Computed values

With r²SCAN, we obtain for CuAgAu₂ intermetallic (P4/mmm, #123) a mean Bader basin volume (Cu) of 10.9 Å³, a mean Bader basin volume (Ag) of 15.9 Å³ and a mean Bader basin volume (Au) of 18.5 Å³.
With r²SCAN, we obtain for BaPt₂In₅ intermetallic (Immm, #71) a mean Bader basin volume (Ba) of 28.1 Å³, a mean Bader basin volume (Pt) of 26.9 Å³ and a mean Bader basin volume (In) of 22.8 Å³.
Calculations on the cesium rubidium potassium bromide Cs₄RbK₃Br₈ (R3̄m, #166) with r2SCAN+rVV10 yield a mean Bader basin volume (Cs) of 40.3 Å³, a mean Bader basin volume (Rb) of 29.1 Å³, a mean Bader basin volume (K) of 22.9 Å³ and a mean Bader basin volume (Br) of 48.5 Å³.
With r²SCAN, we obtain for KGa intermetallic (Pnma, #62) a mean Bader basin volume (K) of 27.4 Å³ and a mean Bader basin volume (Ga) of 44.4 Å³.
Calculations on the barium yttrium manganese sulfide Ba₃YMnS₆ (R3̄c, #167) with r2SCAN+rVV10 yield a mean Bader basin volume (Ba) of 25.9 Å³, a mean Bader basin volume (Y) of 15.1 Å³, a mean Bader basin volume (Mn) of 10.4 Å³ and a mean Bader basin volume (S) of 29.5 Å³.
Calculations on ordered ZnIn₁.₅Ga₄.₅ (Immm, #71) with r²SCAN yield a mean Bader basin volume (Zn) of 16.1 Å³, a mean Bader basin volume (In) of 23.0 Å³ and a mean Bader basin volume (Ga) of 19.0 Å³.
With r²SCAN, we obtain for SrLa₂Pd intermetallic (Cmcm, #63) a mean Bader basin volume (Sr) of 25.5 Å³, a mean Bader basin volume (La) of 39.0 Å³ and a mean Bader basin volume (Pd) of 36.9 Å³.
With r²SCAN, we obtain for LaFeHf2N4 (Cmcm) a mean Bader basin volume (La) of 18.1 Å³, a mean Bader basin volume (Fe) of 9.5 Å³, a mean Bader basin volume (Hf) of 10.9 Å³ and a mean Bader basin volume (N) of 13.0 Å³.
With r2SCAN+rVV10, we obtain for K₂ReOBr₅ (I4mm, #107) a mean Bader basin volume (K) of 22.4 Å³, a mean Bader basin volume (Re) of 13.7 Å³, a mean Bader basin volume (O) of 19.6 Å³ and a mean Bader basin volume (Br) of 35.6 Å³.
With r²SCAN, we obtain for the iron nickel copper nitride FeNi₂CuN (P4/mmm, #123) a mean Bader basin volume (Fe) of 10.2 Å³, a mean Bader basin volume (Ni) of 10.7 Å³, a mean Bader basin volume (Cu) of 12.8 Å³ and a mean Bader basin volume (N) of 7.8 Å³.
With r2SCAN+U, we obtain for CuZnGe₂O₆ (C2/c, #15) a mean Bader basin volume (Cu) of 9.0 Å³, a mean Bader basin volume (Zn) of 9.5 Å³, a mean Bader basin volume (Ge) of 7.8 Å³ and a mean Bader basin volume (O) of 13.2 Å³.
Calculations on NbPt intermetallic (Pmma, #51) with r²SCAN yield a mean Bader basin volume (Nb) of 13.2 Å³ and a mean Bader basin volume (Pt) of 19.3 Å³.